compound, space group, functional, log10 of the Kondo temperature in K, "share of the time for which Ce's 4f shell is empty, in the Kondo model [%]", mean strength of the 4f shell's mixing over the 3 eV below the Fermi level [meV]
cerium disilicide, "I4₁/amd, #141", DFT (PBEsol), 3.0, 13, 96